Simulation summary

r2SCAN+rVV10 predicts that H2 adsorbed on a full inhibitor layer of (diethylamino)trimethylsilane (bound by SiMe3(NEt2) + H* → SiC3H9* + C4H11N; 0.7 per nm²) on methyl-functionalized amorphous SiO₂ (model of SiOCH) with 2.8 Si-CH₃/nm² and 1.4 OH/nm² (1.45 nm² surface unit cell) (remark: one patch of a glass that a learned potential made; the slab may have a lower form) has a nearest-neighbour distance from the molecule's H to surface O of 2.69 Å and a net molecular charge in the adsorbed state (Bader partitioning) of 0.00 e.